First-principles data

Compound; Symmetry; Case; Theory; Remark; Result
β-silicon nitride; P6_3/m, #176; nitrogen vacancy next to a hafnium-on-silicon substitution, on the N site with 3 Si neighbours at a mean 1.74 Å, net spin 1 μB at charge -2 and 0 μB at charge -3; r2SCAN + one-dimensional multiphonon theory with HSE06 coupling; "the repulsion is overstated; such values missed their lab check badly, and real capture can be far faster"; direct multiphonon capture cross-section at 300 K (electron capture at charge -2) 2.9e-22 cm²
4H-silicon carbide; P6_3mc, #186; hydrogen in an interstitial position next to an oxygen-on-carbon substitution, on the quasi-cubic site of C, net spin 0 μB at charge +1 and 1 μB at charge 0, in a metastable form at charge +1; HISS + one-dimensional multiphonon theory with HSE06 coupling; "the carrier changes its orbital on the way; from an extrapolated curve; near or past the s-wave limit, so it only shows fast capture; such values missed their lab check badly, and real capture can be far faster"; direct multiphonon capture cross-section at 300 K (electron capture at charge +1) 2.1e-13 cm²
c-silicon; -; substitutional antimony next to substitutional platinum, net spin 1 μB at charge 0 and 0 μB at charge -1; r2SCAN + one-dimensional multiphonon theory with HSE06 coupling; "the spin is unsure; the carrier changes its orbital on the way; such values missed their lab check badly, and real capture can be far faster"; direct multiphonon capture cross-section at 300 K (electron capture at charge 0) 2.1e-15 cm²
wurtzite GaN; P63mc; Sc on Ga's site next to interstitial N, net spin 1 μB at charge 0 and 0 μB at charge -1; r2SCAN + one-dimensional multiphonon theory with HSE06 coupling; such values missed their lab check badly, and real capture can be far faster; direct multiphonon capture cross-section at 300 K (electron capture at charge 0) 4.9e-16 cm²
hafnia; Pca2_1, #29; carbon-on-oxygen substitution, on the O site with 4 Hf neighbours at a mean 2.18 Å, net spin 0 μB at charge +4 and 1 μB at charge +3, in a metastable form at charge +3; HSE06 + one-dimensional multiphonon theory; "it has rearranged away from the named sites; from an extrapolated curve; near or past the s-wave limit, so it only shows fast capture; such values missed their lab check badly, and real capture can be far faster"; "direct multiphonon capture cross-section at 300 K (electron capture at charge +4) 3.2e-13 cm²; direct multiphonon capture cross-section at 150 K (electron capture at charge +4) 4.5e-13 cm²; direct multiphonon capture cross-section at 450 K (electron capture at charge +4) 2.6e-13 cm²; direct multiphonon capture coefficient at 300 K (electron capture at charge +4) 2.7e-06 cm³/s; activation energy of the capture cross-section near 300 K (electron capture at charge +4) -0.01 eV"
beta-gallium(III) oxide; -; niobium-on-gallium substitution, on the Ga site with 6 O neighbours at a mean 2.00 Å, net spin 0 μB at charge +2 and 1 μB at charge +1; DD-r2SCAN + one-dimensional multiphonon theory with HSE06 coupling; "other routes probably dominate; such values missed their lab check badly, and real capture can be far faster"; direct multiphonon capture cross-section at 300 K (electron capture at charge +2) 4.6e-16 cm²
alpha-quartz silicon dioxide; P3_221, #154; hydrogen in an interstitial position next to a zirconium-on-silicon substitution, net spin 1 μB at charge 0 and 0 μB at charge -1, in a metastable form at charge -1; r2SCAN + one-dimensional multiphonon theory with HSE06 coupling; "one charge is never the lowest (negative U); one vibration describes it poorly; such values missed their lab check badly, and real capture can be far faster"; direct multiphonon capture cross-section at 300 K (electron capture at charge 0) 1.2e-16 cm²
3C-gallium(III) phosphide; -; phosphorus interstitial, net spin 0 μB at charge +1 and 1 μB at charge 0, in a metastable form at charge 0; r2SCAN + one-dimensional multiphonon theory with HSE06 coupling; "the carrier changes its orbital on the way; such values missed their lab check badly, and real capture can be far faster"; direct multiphonon capture cross-section at 300 K (hole capture at charge 0) 6.6e-22 cm²
rock-salt magnesia; -; carbon-on-oxygen substitution, net spin 2 μB at charge 0 and 1 μB at charge -1; HSE06 + one-dimensional multiphonon theory; "the carrier changes its orbital on the way; from an extrapolated curve; other routes probably dominate; such values missed their lab check badly, and real capture can be far faster"; "direct multiphonon capture cross-section at 300 K (hole capture at charge -1) 4.3e-24 cm²; direct multiphonon capture cross-section at 150 K (hole capture at charge -1) 1.8e-24 cm²; direct multiphonon capture cross-section at 450 K (hole capture at charge -1) 3e-23 cm²; direct multiphonon capture coefficient at 300 K (hole capture at charge -1) 3.3e-17 cm³/s; activation energy of the capture cross-section near 300 K (hole capture at charge -1) 0.09 eV"
ordered Hf0.5Zr0.5O2; Pc, #7; tantalum-on-hafnium substitution, net spin 0 μB at charge -3 and 1 μB at charge -4; HSE06 + one-dimensional multiphonon theory; "the repulsion is overstated; such values missed their lab check badly, and real capture can be far faster"; "direct multiphonon capture cross-section at 300 K (electron capture at charge -3) 1.6e-22 cm²; direct multiphonon capture cross-section at 450 K (electron capture at charge -3) 5e-21 cm²; direct multiphonon capture coefficient at 300 K (electron capture at charge -3) 1.4e-15 cm³/s; activation energy of the capture cross-section near 300 K (electron capture at charge -3) 0.25 eV"
antiferrodistortive STO; -; ruthenium-on-titanium substitution, net spin 2 μB at charge 0 and 1 μB at charge -1; HSE06 + one-dimensional multiphonon theory; "the carrier changes its orbital on the way; depends on the cell's size; may include a distortion of the host itself; from an extrapolated curve; such values missed their lab check badly, and real capture can be far faster"; "direct multiphonon capture cross-section at 300 K (electron capture at charge 0) 5e-15 cm²; direct multiphonon capture cross-section at 150 K (electron capture at charge 0) 7e-15 cm²; direct multiphonon capture cross-section at 450 K (electron capture at charge 0) 4.1e-15 cm²; direct multiphonon capture coefficient at 300 K (electron capture at charge 0) 5.8e-08 cm³/s; activation energy of the capture cross-section near 300 K (electron capture at charge 0) -0.01 eV"
baddeleyite (zirconium dioxide); -; scandium-on-zirconium substitution, net spin 1 μB at charge 0 and 0 μB at charge -1; HSE06 + one-dimensional multiphonon theory; "the same atoms are lower as another defect; the carrier changes its orbital on the way; the host also self-traps holes; from an extrapolated curve; near or past the s-wave limit, so it only shows fast capture; such values missed their lab check badly, and real capture can be far faster"; "direct multiphonon capture cross-section at 300 K (hole capture at charge -1) 2.6e-13 cm²; direct multiphonon capture cross-section at 150 K (hole capture at charge -1) 3.6e-13 cm²; direct multiphonon capture cross-section at 450 K (hole capture at charge -1) 2.2e-13 cm²; direct multiphonon capture coefficient at 300 K (hole capture at charge -1) 1.7e-06 cm³/s; activation energy of the capture cross-section near 300 K (hole capture at charge -1) -0.01 eV"
alpha-Al2O3; R-3c; Tc on Al's site, net spin 1 μB at charge -1 and 0 μB at charge -2; DD-r2SCAN + one-dimensional multiphonon theory with HSE06 coupling; "a lower electronic state was found; such values missed their lab check badly, and real capture can be far faster"; direct multiphonon capture cross-section at 300 K (electron capture at charge -1) 1.6e-19 cm²
zinc-blende InP; F-43m; Re on In's site, net spin 1 μB at charge +1 and 0 μB at charge 0; r2SCAN + one-dimensional multiphonon theory with HSE06 coupling; "from an extrapolated curve; other routes probably dominate; such values missed their lab check badly, and real capture can be far faster"; direct multiphonon capture cross-section at 300 K (hole capture at charge 0) 6.2e-21 cm²
ZB gallium(III) arsenide; -; arsenic vacancy next to a beryllium-on-gallium substitution, net spin 0 μB at charge 0 and 1 μB at charge -1, in a metastable form at charge 0; r2SCAN + one-dimensional multiphonon theory with HSE06 coupling; "one charge is never the lowest (negative U); one vibration describes it poorly; such values missed their lab check badly, and real capture can be far faster"; direct multiphonon capture cross-section at 300 K (electron capture at charge 0) 1.9e-16 cm²
wurtzite BeO; P63mc; interstitial H, net spin 1 μB at charge 0 and 0 μB at charge -1; HSE06 + one-dimensional multiphonon theory; "one charge is never the lowest (negative U); other routes probably dominate; such values missed their lab check badly, and real capture can be far faster"; "direct multiphonon capture cross-section at 300 K (hole capture at charge -1) 3e-18 cm²; direct multiphonon capture cross-section at 150 K (hole capture at charge -1) 5.1e-18 cm²; direct multiphonon capture cross-section at 450 K (hole capture at charge -1) 3.4e-18 cm²; direct multiphonon capture coefficient at 300 K (hole capture at charge -1) 2.9e-11 cm³/s; activation energy of the capture cross-section near 300 K (hole capture at charge -1) -0.01 eV"
bixbyite In2O3; Ia-3; Cd on In's site, on the In site with 6 O neighbours at a mean 2.19 Å, net spin 1 μB at charge 0 and 0 μB at charge -1; DD-r2SCAN + one-dimensional multiphonon theory with HSE06 coupling; "the host also self-traps holes; from an extrapolated curve; such values missed their lab check badly, and real capture can be far faster"; direct multiphonon capture cross-section at 300 K (hole capture at charge -1) 1.4e-15 cm²
hexagonal boron nitride; -; nitrogen vacancy, net spin 1 μB at charge 0 and 0 μB at charge -1; DD-r2SCAN + one-dimensional multiphonon theory with HSE06 coupling; such values missed their lab check badly, and real capture can be far faster; direct multiphonon capture cross-section at 300 K (electron capture at charge 0) 7.8e-18 cm²
rutile TiO2; P42/mnm; Hg on Ti's site, net spin 1 μB at charge +1 and 0 μB at charge 0; HSE06 + one-dimensional multiphonon theory; "one charge is never the lowest (negative U); depends on the cell's size; the host also self-traps holes; other routes probably dominate; such values missed their lab check badly, and real capture can be far faster"; "direct multiphonon capture cross-section at 300 K (hole capture at charge 0) 2.9e-18 cm²; direct multiphonon capture cross-section at 150 K (hole capture at charge 0) 4.6e-18 cm²; direct multiphonon capture cross-section at 450 K (hole capture at charge 0) 2.1e-18 cm²; direct multiphonon capture coefficient at 300 K (hole capture at charge 0) 2.1e-11 cm³/s; activation energy of the capture cross-section near 300 K (hole capture at charge 0) -0.02 eV"
2H-aluminum nitride; -; carbon-on-aluminum substitution, net spin 1 μB at charge 0 and 0 μB at charge -1; HISS + one-dimensional multiphonon theory with HSE06 coupling; such values missed their lab check badly, and real capture can be far faster; direct multiphonon capture cross-section at 300 K (electron capture at charge 0) 4e-15 cm²
zinc-blende ZnTe; -; zinc vacancy, net spin 0 μB at charge 0 and 1 μB at charge -1; r2SCAN + one-dimensional multiphonon theory with HSE06 coupling; "the spin is unsure; one vibration describes it poorly; one charge would lose its carrier to a band; other routes probably dominate; such values missed their lab check badly, and real capture can be far faster"; direct multiphonon capture cross-section at 300 K (electron capture at charge 0) 1e-18 cm²
cubic diamond (carbon); -; substitutional sodium, net spin 1 μB at charge -2 and 0 μB at charge -3; HSE06 + one-dimensional multiphonon theory; "an unsure charge correction; other routes probably dominate; the repulsion is overstated; such values missed their lab check badly, and real capture can be far faster"; "direct multiphonon capture cross-section at 300 K (electron capture at charge -2) 3.2e-24 cm²; direct multiphonon capture cross-section at 450 K (electron capture at charge -2) 5.3e-23 cm²; direct multiphonon capture coefficient at 300 K (electron capture at charge -2) 5.4e-17 cm³/s; activation energy of the capture cross-section near 300 K (electron capture at charge -2) 0.18 eV"